When the reaction Rh(acac)(cod)* → Rh(acac)* + cod* on Rh(211) precovered with 4.5 Si per nm² (1.78 nm² cell, acac: acetylacetonate, cod: 1,5-cyclooctadiene) is calculated with rev-vdW-DF2 (remark: DFT didn't follow the whole path), the Rh-C separation at the saddle point for the dissociating bond is 2.84 angstrom, the modulus of the imaginary harmonic frequency of the transition structure on a rigid slab is 71 cm-1, the net adsorbate charge at the transition state from Bader analysis is -1.30 e and the ΔE_ZPE‡ for the forward reaction is -0.07 eV.